First-principles data

crystal & case & method & remark & solute segregation energy, referenced to a substitutional site in bulk Ru (negative values favour segregation) [eV] \\
\hline
V at the Σ7 (21-30)[0001] symmetric tilt grain boundary in hcp Ru & substituting for Ru 1.1 Å from the boundary plane, one solute atom per 0.61 nm² & r2SCAN meta-GGA & this method missed its lab check & -0.14 \\